Simulation summary

Formula & Symmetry & Case & Theory & Remark & Result \\
\hline
beta-Ga₂O₃ & C2/m, No. 12 & N_O–Gaᵢ center & r²SCAN & - & metastable (2+/3+) level relative to the valence band maximum -0.40 eV; metastable (0/+) level relative to the valence band maximum 2.85 eV \\
Mg₂B₂O₅ & P-1, No. 2 & Ge_B center, atomic position 2i: 0.16, 0.12, 0.83 & r2SCAN with HSE06 band edges & further charges may be stable & number of unpaired spins in charge state +1 0.00; number of unpaired spins in charge state 0 1; number of unpaired spins in charge state -1 0.00 \\
Si & - & B_Si–Coᵢ center & r²SCAN & - & pairing energy for B_Si⁻ + Coᵢ⁺ -> (B_Si-Coᵢ)⁰ (positive = bound) 0.48 eV \\
Sr₂Bi₂O₅ & P2₁/m, No. 11 & V_O center, 4f position, fractional coordinates 0.17, 0.51, 0.41 & HSE06 & further charges may be stable & (+/2+) level relative to the valence band maximum 1.59 eV; (+/2+) level's depth below the conduction band minimum 1.62 eV; (0/+) level relative to the valence band maximum 1.95 eV; donor ionization energy (0/+) 1.26 eV \\
Ba₄Zn₃Al(011) surface & Pmm2, No. 25 & terminated by half a layer of Ba over 2 Zn & r²SCAN & - & E_vac − EF 2.37 eV \\
Sc₂Mg₂Ag₂AuZn(001) surface & P-4m2, No. 115 & terminated by ScMg over AgZn & r²SCAN & - & E_vac − EF 3.48 eV \\
NiCr₃(SO₄)₆ & R3, No. 146 & - & r²SCAN & - & μ_0M_s 0.17 T; spin polarization at EF 100 % \\
BaZn(CO₃)F₂(0001) surface & P6₃/m, No. 176 & terminated by F over Ba, from the bulk band edges & r²SCAN & - & VBM depth below vacuum 6.08 eV \\
Sn0.929S0.071O2 & P42/mnm & random alloy & r²SCAN & - & mixing enthalpy -18.9 meV atom⁻¹; interaction parameter Ω -0.854 eV per shared site; ρ 6.59 g/cc; (V − V_Vegard)/V_Vegard 1.6 % \\
ordered CdSe₀.₇₅S₀.₂₅ & Pmn2₁, No. 31 & Seᵢ center & r2SCAN+rVV10 with HSE06 band edges & - & (+/2+) level relative to the valence band maximum 0.00 eV; (+/2+) level's depth below the conduction band minimum 1.72 eV; (0/+) level relative to the valence band maximum 0.47 eV; donor ionization energy (0/+) 1.25 eV \\
YB₃O₆ & Ibam, No. 72 & Si_B center, Wyckoff 8j, x = 0.12, y = 0.31, z = 0 & DD-RSH-CAM & - & (-/+) level relative to the valence band maximum 6.30 eV; (-/+) level's depth below the conduction band minimum 2.84 eV \\
CoCl₂·H₂O(010) surface & Pna2₁, No. 33 & terminated by H over O, from the bulk band edges & HSE06 & - & electron affinity 3.02 eV \\
B1 PbTe & - & Te_Pb center, optimal growth conditions for forming the defect & r2SCAN+rVV10 with HSE06 band edges & further charges may be stable & formation energy at the VBM for charge state +2 -0.01 eV; formation energy at the VBM for charge state +1 0.48 eV; formation energy at the VBM for charge state 0 1.09 eV; formation energy at the VBM for charge state -1 1.67 eV; formation energy at the VBM for charge state -2 2.19 eV \\
chalcopyrite ZnGeAs2 & I-42d & (101) surface, ending in half a plane of As over Zn, As and Ge & r²SCAN & - & shift of the outer As atoms toward the vacuum, relative to the slab midplane -0.20 Å \\
RhPSe & P2₁3, No. 198 & Hᵢ center, optimal growth conditions for forming the defect & r2SCAN with HSE06 band edges & - & formation energy for EF in the middle of the band gap 1.73 eV \\
Rb₃Ac₂BiS₆ & C2/m, No. 12 & Sn_Bi center, optimal growth conditions for forming the defect & r2SCAN+rVV10 with HSE06 band edges & - & formation energy for EF in the middle of the band gap 0.51 eV \\